Calculated properties

Gd2AgZn [P4/mmm], +1% biaxial strain in the (001) plane / MS-B86bl / net magnetic moment μ: 3.74 μB per atom